First-principles data

r2SCAN meta-GGA gives Ce2Te4O11Cl2 [P-1] an elastic constant (C44) of 14.0 GPa, an elastic constant (C55) of 22.4 GPa, an elastic constant (C66) of 19.4 GPa, an elastic constant (C14) of 3.5 GPa, an elastic constant (C15) of 4.6 GPa and an elastic constant (C16) of -12.5 GPa.